{"formula": "B2MnO8Si2", "sg": "Pnma, #62", "xc": "r²SCAN+U", "ΔEf [eV/atom]": -2.77}